Compound	Space group	Method	Specific surface energy [J m⁻²]
low-temperature monoclinic BaBiO₃(010) slab	No. 14	r2SCAN meta-GGA	0.71